formula & space group & system & functional & result \\
\hline
W3SiC4 & P-43m & - & revPBE & DOS near E$_{F}$ (about ±0.4 eV) 0.520 states/eV per atom; ΔH$_{mix}$ relative to SiC (F$\bar{4}$3m) and WC (F$\bar{4}$3m) 155.0 meV atom⁻¹ \\
copper aluminum ditelluride & R3m & neutral Li in an interstitial position (Li$_{\mathrm{i}}$), cell size N$_{atoms}$ = 28 & DFT (PBEsol) & DOS near E$_{F}$ (about ±0.4 eV) 0.160 states/eV per atom \\
La2BiO2 & I4/mmm & - & DFT (PBEsol) & DOS near E$_{F}$ (about ±0.4 eV) 0.163 states/eV per atom \\
HfZr$_{2}$Ti$_{3}$N$_{6}$ & P1 & - & r2SCAN+SOC & DOS near E$_{F}$ (about ±0.4 eV) 0.389 states/eV per atom \\